Computed values

DFT-LDA run on Ni2AuSn2 (P3m1), (11-20) surface, 4.3 Å film finished: DOS within ~0.2 eV of EF = 0.777 states/eV per atom